WMo2Se4Te2, two-dimensional structure by DFT-PBEsol (remark: doubtful) => electron affinity 3.95 eV
BaMgO2 (P4/nmm), (100) surface, 7.8 Å film by DFT-PBEsol => electron affinity 1.30 eV
InSb3STe5 (Cm), two-dimensional structure, 3-layer-thick film by rVV10 (remark: doubtful) => electron affinity 5.06 eV
Mo2STe3 (C2/m), two-dimensional structure, thickness 1 layer by rVV10 (remark: doubtful) => electron affinity 4.32 eV